Computed values

* PtPdNi2 (space group R-3m): PBEsol lowest optical phonon at the zone centre (negative if imaginary) 67.11 cm⁻¹
* TlSe-type InGaTe2 (space group I4/mcm), Sn substituting for Te, 1 in 16: LDA (remark: doubtful: it includes the strain energy of another functional's geometry) substitution energy 1.09 eV
* WSe2, 2D form: HSEsol electron affinity 3.61 eV
* Nb2PtAl3 (space group P63/mmc), (10-10) surface, 9.0 Å film: r2SCAN surface energy 2.08 J/m²